DFT results

r²SCAN run on Ga₂PtPd₂ (Cmc2₁) finished: optical reflectivity R at 450 nm = 52 %, optical reflectivity R at 550 nm = 50 %, optical reflectivity R at 633 nm = 56 %, optical reflectivity R at 650 nm = 57 %
r²SCAN run on Rh₄MgLa₂P₃ (P-4m2) finished: optical reflectivity R at 450 nm = 47 %, optical reflectivity R at 550 nm = 44 %, optical reflectivity R at 633 nm = 44 %, optical reflectivity R at 650 nm = 44 %
r²SCAN run on ScPd6In (P4/mmm) finished: optical reflectivity R at 450 nm = 62 %, optical reflectivity R at 550 nm = 62 %, optical reflectivity R at 633 nm = 56 %, optical reflectivity R at 650 nm = 55 %
r²SCAN run on Zn₂Mg₃Sc₃ (R3m) finished: optical reflectivity R at 450 nm = 54 %, optical reflectivity R at 550 nm = 54 %, optical reflectivity R at 633 nm = 55 %, optical reflectivity R at 650 nm = 55 %
r²SCAN run on RuTa₂Si₂ (P4/mbm) finished: optical reflectivity R at 450 nm = 49 %, optical reflectivity R at 550 nm = 50 %, optical reflectivity R at 633 nm = 51 %, optical reflectivity R at 650 nm = 51 %
r²SCAN run on Hf4Ni4Si7 (I4/mmm) finished: optical reflectivity R at 450 nm = 47 %, optical reflectivity R at 550 nm = 45 %, optical reflectivity R at 633 nm = 50 %, optical reflectivity R at 650 nm = 50 %
r²SCAN run on Au₃Ni (I4/mmm) finished: optical reflectivity R at 450 nm = 59 %, optical reflectivity R at 550 nm = 61 %, optical reflectivity R at 633 nm = 62 %, optical reflectivity R at 650 nm = 63 %
r²SCAN run on SnGaAu₂Sr (P4/nmm) finished: optical reflectivity R at 450 nm = 51 %, optical reflectivity R at 550 nm = 65 %, optical reflectivity R at 633 nm = 67 %, optical reflectivity R at 650 nm = 66 %
r²SCAN run on In₂Pd (I4/mcm) finished: optical reflectivity R at 450 nm = 62 %, optical reflectivity R at 550 nm = 57 %, optical reflectivity R at 633 nm = 70 %, optical reflectivity R at 650 nm = 72 %
r²SCAN run on Al₃CuPt₄ (I4/mmm) finished: optical reflectivity R at 450 nm = 49 %, optical reflectivity R at 550 nm = 50 %, optical reflectivity R at 633 nm = 57 %, optical reflectivity R at 650 nm = 57 %
r²SCAN run on ZrPdGa2 (Pnma) finished: optical reflectivity R at 450 nm = 51 %, optical reflectivity R at 550 nm = 56 %, optical reflectivity R at 633 nm = 57 %, optical reflectivity R at 650 nm = 57 %
r²SCAN run on Ag₃Cu₂Pd₂ (Cmmm) finished: optical reflectivity R at 450 nm = 56 %, optical reflectivity R at 550 nm = 59 %, optical reflectivity R at 633 nm = 64 %, optical reflectivity R at 650 nm = 64 %